{"formula": "non-crystalline In–Ga–Zn oxide with [In]:[Ga]:[Zn] = 1:3:6", "case": "O atom (of a hydroxyl; neighbours In at 2.10 Å (which has 5 O), Zn at 2.26 Å (5 O), In at 2.28 Å (5 O); H at 0.990 Å; 0.99 Å from the defect) at an O vacancy holding two H (charge +2; as one H on metal and a hydroxyl; the missing O was bonded to 3 In and 1 Zn; nearest metals In at 2.2 Å, In at 2.4 Å, Zn at 2.5 Å, In at 3.1 Å and In at 3.2 Å)", "xc": "HSE06 on r2SCAN geometries", "remark": "such values missed their lab check; a learned potential made the glass", "C_Q(¹⁷O) [MHz]": -5.23, "quadrupole asymmetry parameter η": 0.41}
{"formula": "aqueous cleavage of the Si-O bond of SiF-O at a corner of the prism Si6O9, on the edge between its two triangles, whose other corners bear H (a cluster model of SiO2) by F⁻", "case": "3 further explicit waters, etchant at 1 mol/L, associative path", "xc": "PBE0-D3(BJ)/SMD//B3LYP-D4", "remark": "this method missed its lab check; the change with temperature is unreliable", "log10(k_Eyring/s⁻¹) per bond at 80 °C with 1 mol/L etchant": 2.7}
{"formula": "theta-Al₂O₃", "case": "substitutional magnesium impurity at the aluminum site adjacent to a substitutional magnesium impurity at the aluminum site, charge 0, spin 1, on the Al site with 6 O at a mean 1.93 Å and the Al site with 6 O at a mean 1.93 Å, about Ci symmetry, nucleus: O with 3 Al at 1.76 to 1.89 Å, 2.95 Å from the atom with the most spin, mean of 2 alike", "xc": "r2SCAN on HSE06 geometries", "¹⁷O quadrupolar coupling constant C_Q [MHz]": 2.20, "spin-up minus spin-down electron count in the atom's Voronoi cell [electrons]": 0.042}
{"formula": "non-crystalline In–Ga–Zn oxide with [In]:[Ga]:[Zn] = 1:4:1", "case": "Ga atom (bonded to 4 O; 3.37 Å from the defect) at an O vacancy (charge +2; the missing O was bonded to 3 Ga; nearest metals Ga at 2.4 Å, Ga at 2.8 Å, Ga at 2.9 Å, Ga at 3.2 Å and Ga at 3.3 Å)", "xc": "DFT (r2SCAN)", "remark": "such values missed their lab check; a learned potential made the glass; includes a lasting rearrangement of the glass", "⁷¹Ga quadrupolar coupling constant C_Q [MHz]": 21.7, "quadrupole asymmetry parameter η": 0.21}
{"formula": "wurtzite AlN", "case": "aluminum vacancy adjacent to a substitutional germanium impurity at the aluminum site, charge 0, spin 1, about C1 symmetry, nucleus: Ge with 4 N at 1.79 to 1.90 Å, part of the defect, 3.75 Å from the atom with the most spin", "xc": "hybrid DFT (HSE06)", "C_Q(⁷³Ge) [MHz]": 35.8, "η": 0.22, "spin-up minus spin-down electron count in the atom's Voronoi cell [electrons]": 0.000, "d-orbital spin population in the atom's PAW sphere [electrons]": 0.001}
{"formula": "amorphous Ga-Zn mixed oxide with a molar Ga-to-Zn ratio of 1:5", "case": "O atom (bonded to 1 Ga and 3 Zn at 2.03 to 2.12 Å), defect-free, quenched sample 6", "xc": "HSE06 on r2SCAN geometries", "remark": "such values missed their lab check; a learned potential made the glass", "C_Q(¹⁷O) [MHz]": 3.19}
{"formula": "an extra Ni atom in hydrogenated amorphous silicon, with 10% H", "case": "Fermi level at mid-gap", "xc": "DD-PBE0 on r2SCAN geometries", "remark": "not checked against measurements; a learned potential made the glass", "preferred charge state [e]": 0.00}
{"formula": "unmodified RuO₂ (110) surface", "case": "ordered monolayer of the sulfonic acid C12H26O3S (R-SO3H → RSO3* + H*, R = dodecyl, H* on a surface anion), 2.55 molecules per nm², 1 per cell", "xc": "rev-vdW-DF2", "remark": "not checked against measurements; r2SCAN+rVV10's magnetism here may be an artefact; without spin, though the layer may be magnetic", "per-molecule reaction energy ΔE_r (from the uncoated surface and gaseous reactant, ΔE_r < 0 favorable) [eV]": -3.96, "reaction energy per unit area relative to the uncoated surface and gas-phase molecules (negative = favorable) [eV/nm²]": -10.1}
{"formula": "rutile O₂Sn", "sg": "P4₂/mnm", "case": "substitutional silicon impurity at the tin site, net spin 1 μB at charge +1 and 0 μB at charge 0", "xc": "HISS", "remark": "such values missed their lab check", "Franck–Condon shift d_FC in charge state +1, from the geometry of charge state 0 [eV]": 1.46, "Huang–Rhys S of the final charge state +1 after a vertical transition at the geometry of charge state 0": 46, "1D effective phonon energy ħΩ, charge +1, +1/0 CCD [meV]": 28, "Franck–Condon shift d_FC in charge state 0, from the geometry of charge state +1 [eV]": 1.51, "Huang–Rhys S of the final charge state 0 after a vertical transition at the geometry of charge state +1": 45, "1D effective phonon energy ħΩ, charge 0, +1/0 CCD [meV]": 30}
{"formula": "α-quartz SiO2", "sg": "P3221", "case": "C on O's site next to P on Si's site, net spin 0 μB at charge +3 and 1 μB at charge +2", "xc": "hybrid DFT (HSE06)", "remark": "one charge is never the lowest (negative U); the pair isn't bound at some charges; an unsure charge correction", "(+3/+2) thermodynamic transition level above the valence band edge [eV]": 1.40, "(+3/+2) thermodynamic transition level below the conduction band edge [eV]": 6.42}
{"formula": "orthorhombic AlZr", "sg": "Cmcm", "case": "added Zr atom, having taken the site of one Al, which it pushed off", "xc": "DFT (r2SCAN)", "remark": "may depend on the cell's size; another form may be the real one", "defect relaxation volume (192-site supercell) [Å3]": 28.2, "shortest defect–Al distance [Å]": 2.81}
{"formula": "CdTe (F-43m) with Cl on 6.25% of the Te sites (9.0×10²⁰ cm⁻³)", "case": "periodic array of neutral dopants, at the undoped r2SCAN+rVV10 lattice, no spin-orbit coupling", "xc": "DFT (r2SCAN)", "remark": "not checked against measurements", "change in VBM energy due to doping, with the host atom cores as reference [eV]": -0.120, "unfolded weight at the valence band edge E_v [%]": 90, "chlorine character of the valence band edge [%]": 0.7, "conduction-band shift ΔE_c relative to the undoped crystal, aligned at the host cores [eV]": -0.263, "spectral weight retained by the conduction band edge [%]": 93, "Cl character at the bottom of the conduction band [%]": 2.2}
{"formula": "wurtzite GaN", "sg": "P63mc", "case": "Be on Ga's site next to Si on Ga's site, charge 0, Cs symmetry, local vibrational mode: the 7th highest of 9, shared by the defect's Si and Be, in a phonon gap", "xc": "DFT (r2SCAN)", "mode kinetic energy fraction on the defect Si": 0.28, "mode kinetic energy fraction on the defect Be": 0.23, "squared amplitude of the normalised mass-weighted eigenvector on one N atom at a distance of 1.80 Å from the defect Si": 0.08, "squared amplitude of the normalised mass-weighted eigenvector on one N atom at a distance of 1.79 Å from the defect Si": 0.07, "squared amplitude of the normalised mass-weighted eigenvector on one N atom at a distance of 1.78 Å from the defect Si": 0.07, "squared amplitude of the normalised mass-weighted eigenvector on one N atom at a distance of 1.76 Å from the defect Si": 0.06}
{"formula": "cubic MgO", "sg": "Fm3̄m", "case": "substitutional titanium impurity at the magnesium site adjacent to a substitutional scandium impurity at the magnesium site, charge +1, spin 1, about C2v symmetry, nucleus: O with 1 Sc at 2.10 Å and 5 Mg at 2.13 to 2.14 Å, 3.6 Å from the atom with the most spin, mean of 2 alike", "xc": "r2SCAN on HSE06 geometries", "remark": "in a test radical the isotropic part was over 25% off the all-electron value", "Fermi contact hyperfine coupling a_iso of ¹⁷O [MHz]": -0.05, "anisotropic part b of the ¹⁷O hyperfine interaction (A∥ = a_iso + 2b) [MHz]": -0.40}
{"formula": "uncovered (111) face of rhodium", "case": "band of the umbrella of CH3 bonded to Al (one mode per cell) at the reacting site after the step AlMe3 → AlMe2* + Me*, 1.0 nm² cell", "xc": "DFT-PBEsol", "remark": "not checked against measurements; the product may have lower forms", "infrared intensity per cell for polarization perpendicular to the surface [km/mol]": 8.9}
{"formula": "ZB InP", "case": "substitutional manganese impurity at the indium site, charge -1, spin 5/2, about Td symmetry, nucleus: Mn with 4 P at 2.48 Å, part of the defect and with the most spin", "xc": "DD-PBE0 on HSE06 geometries", "remark": "transition-metal guests' couplings missed their lab check; the orbital term is left out, and may be large", "isotropic part of the manganese-55 hyperfine interaction [MHz]": -66.4, "⁵⁵Mn anisotropic hyperfine coupling b (A∥ = a + 2b) [MHz]": 0.00}
{"formula": "Ge-substituted wurtzite Zn₀.₆₇Mg₀.₃₃O (cation-site fraction 4.17%) with compensating cation vacancies (cation-site fraction 4.17%)", "case": "stress-free, one quasi-random Zn28Mg16Ge2O48 cell, single domain", "xc": "DFT (LDA)", "remark": "the same calculation in r2SCAN+rVV10 missed its lab check", "33 component of the piezoelectric strain tensor d [pm/V]": 19.9, "31 component of the piezoelectric strain tensor d [pm/V]": -8.1, "15 component of the piezoelectric strain tensor d [pm/V]": -11.1, "film piezoelectric modulus d33,f under substrate clamping, along c [pm/V]": 10.26}
{"formula": "zinc blende AsGa", "sg": "F4̄3m", "case": "rhodium in an interstitial position, net spin 2 μB at charge +1 and 1 μB at charge 0", "xc": "DD-r2SCAN", "remark": "from an extrapolated curve; such barriers missed their lab check, and real ones can be far lower", "classical activation energy for hole capture at charge 0, from the CC diagram [eV]": 0.39}
{"formula": "β-Si₃N₄(0001) with 6.0 NH₂/nm² and 6.0 NH/nm²", "case": "band of the symmetric N-H stretch of weakly hydrogen-bonded NH2 bonded to Si (one mode per cell) at the reacting site after the step N-H* + Hf(NMe2)4 → N-Hf(NMe2)3* + HNMe2, 1.5 nm² cell", "xc": "rev-vdW-DF2", "remark": "not checked against measurements; the product may have lower forms", "infrared intensity per cell for polarization perpendicular to the surface [km/mol]": 8.3}
{"formula": "amorphous InGaZnO₄ with a surface OH density of 6.9 nm⁻²", "case": "band of the bend of OH bonded to two Zn (mixed with the bend of OH bonded to Ga; the higher in wavenumber of 2 such; one mode per cell) at the reacting site before the step O-H* + O-AlMe2* → (O)2AlMe* + CH4 (earlier: AlMe3 monomer binds at O-H and loses Me as CH4), 1.2 nm² cell", "xc": "rev-vdW-DF2", "remark": "not checked against measurements; one small patch, and a learned potential made the glass", "infrared intensity per cell for polarization perpendicular to the surface [km/mol]": 0.1}
{"formula": "Si in place of one Ni atom 1.7 Å below the ferromagnetic Ni(100) surface", "xc": "rev-vdW-DF2", "remark": "this method missed its lab check on pure metals", "Si_Ni defect formation energy (μ_Si from solid Si, μ_Ni from ferromagnetic bulk Ni) [eV]": -1.57, "E_segr from a like site at 5.2 Å depth to this site (negative if exothermic) [eV]": 0.03}
{"formula": "aqueous cleavage of the P-O bond of PO(OH)2-OPO(OH)2 (a cluster model of phosphosilicate glass) by F⁻", "case": "3 further explicit waters, etchant at 1 mol/L, associative path", "xc": "ωB97M-V/SMD//B3LYP-D4", "remark": "this method missed its lab check", "Gibbs free energy of activation ΔG‡ at 25 °C for the greatest climb from the reactants or any previously reached minimum [kJ/mol]": 87.5, "log10(k_Eyring/s⁻¹) per bond at 25 °C with 1 mol/L etchant": -2.5}
{"formula": "C diffusion along the Σ13 (431)[-111] symmetric tilt grain boundary in fcc Cu", "xc": "RPBE", "remark": "the same calculation in r2SCAN missed its lab check", "interstitial C migration energy along [1̄11] [eV]": 0.70, "interstitial C migration energy along [25̄7] [eV]": 0.98}
{"formula": "cubic O₃Y₂", "case": "oxygen vacancy adjacent to a substitutional germanium impurity at the yttrium site, charge -2, spin 1/2, on the Y site with 6 O at a mean 2.28 Å, about C1 symmetry, nucleus: O with 1 Ge at 1.93 Å and 3 Y at 2.23 to 2.34 Å, 1.93 Å from the atom with the most spin", "xc": "DD-PBE0 on HSE06 geometries", "Fermi contact hyperfine coupling a_iso of ¹⁷O [MHz]": -7.76, "anisotropic part b of the ¹⁷O hyperfine interaction (A∥ = a_iso + 2b) [MHz]": -7.98, "¹⁷O quadrupolar coupling constant C_Q [MHz]": -4.85, "spin-up minus spin-down electron count in the atom's Voronoi cell [electrons]": 0.055}